First-principles data

Calculations on CdIn2SeTe3 [P1] with DFT (PBEsol) yield a directionally averaged hole effective mass (harmonic mean) of 0.174 mₑ, a modulus of rigidity (Hill average) of 14.23 GPa, a Young's modulus E in the Hill approximation of 36.19 GPa, a highest Γ-point phonon frequency of the simulation cell of 191.6 cm⁻¹, a ν_VRH of 0.272 and a polycrystalline P-wave velocity of 2.801 km/s.
With DFT (r2SCAN), we obtain for triclinic GaSnCsF6 [No. 1] a formation energy of -2.80 eV/atom.
With r2SCAN+D3(BJ)-ATM, we obtain for monoclinic ZnCdMg2Se2S2 [No. 5] a formation energy of -1.22 eV/atom.
With LDA+U, we obtain for SrMgTi2O6 [Fm-3m] a bulk modulus K of 201 GPa.
Calculations on hexagonal Al3RhIr2Mg3 [No. 189] with PET-OMAD-S (machine-learned potential) yield a mean atomic volume of 15.4 Å^3/atom.
Calculations on monoclinic Ca4Sr2TeSeS4 [No. 5] with optB86b-vdW (remark: doubtful: it includes the strain energy of another functional's geometry) yield a Sr2Ca4TeSe5–Sr2Ca4TeS5 mixing energy (C2 endmembers as reference) of 3.754 meV per atom.
With TM, we obtain for cubic Ir3RuSr8 [No. 221] a mean atomic volume of 31.2 Å^3/atom.
With rSCAN, we obtain for orthorhombic MoWTaAg [No. 47] an electronic DOS in a window of about ±0.2 eV centered on the Fermi energy of 0.750 states/eV per atom and an average Fermi velocity of 4.234 10⁵ m/s.